Calculated properties

* Ga$_6$PAs$_2$Sb$_3$ (P1), Si$_{Sb}$ (site 3 of 3), 1-in-6 replacement: MS1 (remark: doubtful: it includes the strain energy of another functional's geometry) substitutional energy 0.65 eV
* Cu$_3$AgZn$_2$Ge$_2$Se$_8$ (C2): PBE0 calculated bandgap 1.44 eV
* Ti3InN (R-3m), Bi substituting for Ti, 1 in 21: PBEsol substitutional energy 4.00 eV
* AuAg$_4$ (I4/m), (110)-oriented surface, 4.5 Å slab: r2SCAN average DOS within approximately ±0.2 eV of the Fermi level 0.237 states/eV per atom